Calculated properties

When ScAgCrWO8 (space group I-4m2) is calculated with r2SCAN+rVV10 (remark: doubtful: it includes the strain energy of another functional's geometry), the E_mix (ref. ScAgCr₂O₈ and ScAgW₂O₈, both I4̄m2) is 41.16 meV atom⁻¹.